DFT results

## surface reaction CH3C(CH)C(CH2)CH2(ads) + O(ads) → CH3C(C)C(CH2)CH2(ads) + OH(ads) on Ru(10-15)
harmonic transition-state theory on r2SCAN+rVV10//rev-vdW-DF2 results
remark: the same calculation in rev-vdW-DF2 missed its lab check on barriers
log10 of the forward rate constant in site⁻¹ s⁻¹ at 200 °C and unit coverages: 2.8
log10 of the forward rate constant in site⁻¹ s⁻¹ at 300 °C and unit coverages: 4.6
log10 of the forward rate constant in site⁻¹ s⁻¹ at 400 °C and unit coverages: 5.9
lg(k_rev/s⁻¹) at 300 °C, site-normalised, unit coverages: 1.2

## cubic yttrium oxide, hydrogen at an interstitial site, charge +1, C1 symmetry, local vibrational mode: the 2nd highest of 3, a bend or wag of H across its bond to O
DFT-r2SCAN results
harmonic wavenumber: 1017 cm^-1
harmonic wavenumber with deuterium substituted for the hydrogen atom of the defect: 740 cm^-1
harmonic vibrational frequency with ¹⁸O substituted for ¹⁶O at an O site 0.99 Å from the defect H atom: 1015 cm^-1

## gas-phase protolysis Cu(hfac)(vtms) + HCl → Cu(vtms)Cl + Hhfac, Hhfac: hexafluoroacetylacetone (enol), hfac: hexafluoroacetylacetonate, vtms: vinyltrimethylsilane, SiC5H12
transition-state theory with Eckart tunneling on PBE0-D3(BJ)//ωB97X-D3(BJ) results
remark: the same calculation in ωB97M-V missed its lab check on rates
base-10 logarithm of the limiting high-pressure rate constant k∞ in cm³ molecule⁻¹ s⁻¹ at 100 °C: -13.8
base-10 logarithm of the limiting high-pressure rate constant k∞ in cm³ molecule⁻¹ s⁻¹ at 200 °C: -13.8
base-10 logarithm of the limiting high-pressure rate constant k∞ in cm³ molecule⁻¹ s⁻¹ at 300 °C: -13.8
base-10 logarithm of the limiting high-pressure rate constant k∞ in cm³ molecule⁻¹ s⁻¹ at 400 °C: -13.8

## dehydrated amorphous SiO2 surface exposing strained silicon atoms and bearing 1.4 free OH groups per square nanometer, surface Si atom (bonded to 4 O, and to N of the adsorbate; 1.4 Å below the adsorbate-free surface's top heavy atom) beside intact adsorbed SiMe3(NEt2), coverage 0.69 per nm²
r2SCAN on r2SCAN+rVV10 geometries results
remark: one small patch, and a learned potential made the glass; the surface is metastable, as it has a lower form
Bader charge on Si in the ground state: 3.19 e
Si Bader charge (core-hole state, incl. hole charge): 3.18 e

## gaseous PtBr2(CO), name: dibromo(carbonyl)platinum
ωB97X-D3(BJ) results
ZPE correction: 0.276 eV
minimum harmonic frequency ω_min: 44 cm^-1
highest normal-mode frequency (harmonic): 2241 cm^-1

## Nb5Ge3 (space group P63/mcm), r2SCAN structure
DFT-PBEsol results
areal ballistic conductance for transport normal to the (0001) plane: 0.319 ×10¹⁵ S/m²
areal ballistic conductance for transport normal to the (10-10) plane: 0.236 ×10¹⁵ S/m²
areal ballistic conductance for transport normal to the (11-20) plane: 0.236 ×10¹⁵ S/m²
areal ballistic conductance for transport normal to the (10-11) plane: 0.305 ×10¹⁵ S/m²

## a-InGaZnO4 obtained at a quenching rate of 3 K ps⁻¹, O atom (bonded to 2 In, 1 Ga and 1 Zn; 3.30 Å from the defect) at an O vacancy (charge 0; the missing O was bonded to 1 In, 1 Ga and 1 Zn; nearest metals In at 1.7 Å, Zn at 2.0 Å, Ga at 2.1 Å, Zn at 2.8 Å and Ga at 3.1 Å)
LAK on r2SCAN geometries results
remark: such values missed their lab check; a learned potential made the glass; it may ionize in a larger cell
electric quadrupole coupling constant C_Q of the O-17 nucleus: -2.89 MHz

## aqueous cleavage of the Ge-Ge bond of Ge(OGeH3)3-GeH3 (a cluster model of germanium under its native oxide) by OH⁻, 3 further explicit waters, etchant at 1 mol/L, associative path
LC-ωPBE-D3(BJ)/SMD//B3LYP-D4 results
remark: this method missed its lab check
ΔGRC relative to isolated reactants (T = 25 °C): 33.7 kJ mol⁻¹
first transition-state free energy referenced to the reactants at infinite separation (germanium–oxygen bond formation, 25 °C): 54.8 kJ mol⁻¹
G(first intermediate, adduct) − G(separated reactants) at 25 °C: 26.6 kJ mol⁻¹
free energy of the Ge–Ge cleavage transition state TS2 at 25 °C relative to the reactants at infinite separation: 92.6 kJ mol⁻¹
ΔG(IM2) relative to isolated reactants (bond cleaved, new group on central atom, T = 25 °C): 74.6 kJ mol⁻¹
Gibbs free energy of TS3 (H transfer) relative to the separated reactants at 25 °C: 85.1 kJ mol⁻¹

## monoclinic hafnium oxide (space group P21/c), substitutional arsenic on the oxygen site, charge +1, on the O site with 3 Hf at 2.04 to 2.14 Å, atom: As with 2 O at 1.98 to 2.49 Å and 3 Hf at 2.50 to 2.61 Å, part of the defect
HSE06 ΔSCF on r2SCAN geometries results
remark: such values missed their lab check
As 3d BE shift referenced to the arsenic-on-hafnium defect with charge +1: -4.15 eV

## beta-silicon nitride (space group P63/m), substitutional osmium on the silicon site, net spin 0 μB at charge 0 and 1 μB at charge -1
DD-r2SCAN results
configuration-coordinate difference ΔQ between the q = 0 and q = -1 equilibrium geometries: 2.09 amu^½ Å
max. atomic displacement, 0/-1: 0.15 angstrom

## elementary step cyclo[CH2CH2CHCHCH2CHCHCH]* + O* -> cyclo[CCH2CH2CHCHCH2CHCH]* + OH* on the Rh(211) surface
optB88-vdW//rev-vdW-DF2 results
remark: the same calculation in rev-vdW-DF2 missed its lab check
activation energy Ea (reference: reactants adsorbed separately): 1.27 eV

## diffusion of the Si vacancy along the coincidence interface of C54 TiSi2(001) with bcc Ta(110), matched at 6:15 surface cells, rotated by 10.7°, Ta strained by 1.6% and 0.2%, with a the shortest axis and c the longest
RPBE results
remark: the same calculation in r2SCAN missed its lab check; an idealized interface
E_seg relative to the same defect in bulk TiSi2 (negative = bound): -1.82 eV

## Mo on the Si site at the coincidence interface between tetragonal MoSi2(110) and Ta-terminated TaN(0001) in the WC structure, substituting on the most compressed Si site, one antisite atom per 0.71 nm², matched at 4:9 surface cells, rotated by 0.1°, TaN strained by 2.8% and 2.5%
DFT-r2SCAN results
remark: not checked against measurements; an idealized interface, with no sites tried inside the TaN
ΔE_seg from a substitutional site in bulk MoSi2 (negative = attractive): -0.17 eV

## an O vacancy in amorphous In-Zn oxide (In:Zn = 1:1), 162-atom sample no. 2
DFT-HSE06 results
remark: a learned potential made the glass; not checked against measurements
percolation barrier for migration, referenced to the deepest site, charge +2: 1.32 eV

## amorphous phase of In-Ga-Zn-O with 2:3:1 cation stoichiometry, In atom (with a share of the trapped electrons; neighbours O at 2.15, 2.17, 2.18, 2.22 and 2.31 Å; nearest metal Ga at 2.84 Å; 2.53 Å from the defect) at an O vacancy holding one H (charge -1; as H on metal; the missing O was bonded to 1 In and 2 Ga; nearest metals Ga at 1.6 Å, Ga at 2.2 Å, In at 2.5 Å, Ga at 2.7 Å and Ga at 3.5 Å)
HSE06 on r2SCAN geometries results
remark: such values missed their lab check, which had only other elements; a learned potential made the glass; it may ionize in a larger cell; metals trap two of the electrons, and in HSE06 such forms are almost never as stable as charge +1
¹¹⁵In C_Q: 182 MHz
asymmetry parameter of the nuclear quadrupole interaction: 0.76

## Ca adatom on a free-standing 1H-WS2 monolayer with a V_S2 column vacancy (top and bottom S of the same column missing), where it lands, in a periodic sheet of 79 atoms
r2SCAN+rVV10 results
E_HOMO vs. vacuum level on the side with the atom: -4.41 eV
bottom empty electronic level, measured from the vacuum level on the side where the atom sits: -3.57 eV

## gaseous Si(O)Me2, name: dimethyloxosilicon
CCSD(T)//ωB97X-D3(BJ) results
remark: not checked against measurements
vertical ionization energy: 9.98 eV
IP_ad: 9.57 eV
adiabatic EA: 0.36 eV
VDE (anion): 1.22 eV

## wurtzite AlN with Sb on 33.3% of the cation sites, stress-free, one quasi-random Al32Sb16N48 cell, single domain
DFT (LDA) results
remark: not checked against measurements; the gap is narrow, which makes responses unsure
piezoelectric stress constant e31: 0.22 C m⁻²
piezoelectric stress constant e15: 0.06 C m⁻²
e31,f piezoelectric coefficient of a substrate-clamped film: -0.20 C m⁻²

## gas-phase reaction Al(CH3O)I2 → AlHI2 + HCHO
ωB97M-V//PBE0-D3(BJ) results
remark: this method missed its lab check on main-group barriers; the saddle lies below the separated products
ΔH‡(298 K), single step: 182.0 kJ mol⁻¹

## bare Mo(110), reaction Ru(tmm)(CO)3 → Ru(tmm)(CO)2* + CO* (Ru(tmm)(CO)3 = tricarbonyl(trimethylenemethane)ruthenium) at a full inhibitor layer of butanal (bound by butanal → C4H7O* + ½ H2; 5.9 per nm²), less one molecule per cell,, 1.54 nm² cell, gas at 10 Pa
transition-state theory on optB88-vdW//r2SCAN+rVV10 results
remark: not checked against measurements; a spectator ligand has slipped on or left its metal; from a constrained structure, not a true saddle; the inhibitors move aside, over an unknown barrier; the top may be a constrained point on the way into the layer; with estimated vibrations
log10 of net reaction events per site per second at 150 °C, disregarding competing reactions: -20.0
log10 of net reaction events per site per second at 250 °C, disregarding competing reactions: -16.7
log10 of net reaction events per site per second at 350 °C, disregarding competing reactions: -14.9

## bare Re(0001) surface, recoil ejection of Re from the surface, kick along the outward normal to the Re atom, which has 9 Re-Re bonds to the surface and is outermost, 0.79 nm² cell at 0 K, one trajectory after a recoil of 11.34 eV
r2SCAN molecular dynamics results
Re rise (t = 167.72 fs): 3.55 angstrom
Re rise (t = 215.72 fs): 4.03 angstrom
Re rise (t = 275.72 fs): 4.53 angstrom

## gaseous MnI(CO)4, name: tetracarbonyliodomanganese
ωB97M-V//ωB97X-D3(BJ) results
remark: not checked against measurements; the double hybrid and the other functionals disagree
vertical ionization energy: 8.65 eV

## the gas-phase dissociative ionization e⁻ + ZnCl(NMe2) → Zn(NMe2) + Cl⁺ + 2 e⁻
r2SCAN-D4//ωB97X-D3(BJ) results
remark: not checked against measurements
Eth (thermochemical, 0 K): 17.56 eV

## wurtzite-phase AlN(0001) capacitor with RuO2-terminated SrRuO3(001) top and bottom electrodes shorted together, 8 cation planes thick, cubic perovskite SrRuO3 strained to fit the film, single domain, planes counted from the interface that the polarization points away from
r2SCAN+rVV10 results
remark: not checked against measurements; an electrode reconstructed; an interface reacted
out-of-plane polar cation–anion displacement in cation layer 1: 1.13 angstrom
out-of-plane polar cation–anion displacement in cation layer 2: 0.57 angstrom
out-of-plane polar cation–anion displacement in cation layer 3: 0.57 angstrom
out-of-plane polar cation–anion displacement in cation layer 4: 0.57 angstrom
out-of-plane polar cation–anion displacement in cation layer 5: 0.57 angstrom
out-of-plane polar cation–anion displacement in cation layer 6: 0.57 angstrom

## Si–O bond breaking by H3PO4(aq) in the oxide of SiGe modeled as a SiF3-OGe(OH)3 cluster, 3 further explicit waters, etchant at 1 mol/L, associative path
LC-ωPBE-D3(BJ)/SMD//B3LYP-D4 results
remark: this method missed its lab check
ΔGRC relative to isolated reactants (T = 25 °C): 21.0 kJ mol⁻¹
G(first intermediate, adduct) − G(separated reactants) at 25 °C: 7.4 kJ mol⁻¹
G(TS2) − ΣG(isolated reactants) for the Si–O bond-forming step at 25 °C: 21.5 kJ mol⁻¹
ΔG(separated reactants → adduct Int2) at 25 °C: 8.2 kJ mol⁻¹
Gibbs free energy of TS3 (H transfer) relative to the separated reactants at 25 °C: 22.4 kJ mol⁻¹
relative Gibbs energy of intermediate 3 (adduct, 25 °C, separated reactants = 0): 16.3 kJ mol⁻¹

## clean CoSi2(111) surface with Si–Co–Si trilayer termination, C atom (bonded to O and Mo, and to Co of the surface) of intact adsorbed Mo(CO)6, coverage 0.91 per nm²
r2SCAN ΔSCF on r2SCAN+rVV10 geometries results
remark: its lab check passed, but had no case like this; at best metastable, as a reacted form is lower
C 1s binding energy (referenced to the Fermi level, calibrated to one measured line): 285.10 eV

## V_O + 2 F near the a-Al2O3/a-InGaZnO4 interface, 2.4 Å into the amorphous InGaZnO4 from interface 1
DFT-HSE06 results
remark: one site in one model; not checked against measurements
total energy gain from adding 2 free F atoms, charge state 0 throughout: 9.95 eV

## CCN adsorbed on the Al/Ir termination of IrAl(110)
r2SCAN+rVV10//rev-vdW-DF2 results
remark: the same calculation in rev-vdW-DF2 missed its lab check
reaction energy to form it from the gases CH4, NH3 and H2: 5.15 eV

## Ta_4 cluster on an h-BN monolayer, lowest form found, unreacted with the surface
DFT-PBEsol results
remark: the same calculation in r2SCAN+rVV10 missed its lab check
per-atom dissociation energy of the supported cluster into isolated adatoms: 4.35 eV
energy to remove one atom from the cluster as an isolated adatom: 4.86 eV
formation energy per atom relative to the bulk metal: 3.63 eV
cohesive energy per atom of the adsorbed cluster, including its bonding to the surface, vs. free atoms (positive = bound): 5.31 eV
dissociation energy into adsorbed 2-atom and 2-atom clusters: 7.05 eV

## CoCl2(10-14), ligand transfer Cl* + Zn(C2H5)2 → C2H5* + ZnCl(C2H5), which hands C2H5 to a top Co atom (originally bonded to 5 Cl), 1.49 nm² cell
HSE06-D3(BJ)//r2SCAN+rVV10 results
remark: not checked against measurements; its electronic state is in doubt
reaction energy from the separated reactants to the separated products: 1.83 eV
ΔE_rxn (separated reactants → adsorbed products, before desorption): 0.42 eV
reaction energy of the product desorption step: 1.42 eV

## RhAl (space group Pm-3m), N trapped at a vacancy of Rh, N next to 4 Al and 1 Rh, including the vacancy's formation, N taken from NH3 with release of H2, removed Rh referred to the pure element
PBEsol on rescaled r2SCAN geometries results
remark: not checked against measurements
heat of solution without zero-point correction: 3.52 eV
heat of solution with the ZPE correction calculated in r2SCAN: 3.11 eV

## Ti substituting for Al at the metastable form of the coincidence interface of RuAl(110) with O-terminated α-quartz SiO2(0001), substituting for Al 0.2 Å from the interface plane, one solute atom per 1.26 nm², matched at 10:6 surface cells, rotated by 0°, SiO2 strained by 1.1% and -1%
DFT-r2SCAN results
remark: not checked against measurements; an idealized interface, with no sites tried inside the SiO2; the partner has distorted; the clean interface may be only metastable; may not be fully relaxed; the host has moments that may be an artifact; the interface was relaxed in a higher electronic state
ΔE_seg from a substitutional site in bulk RuAl (negative = attractive): 0.16 eV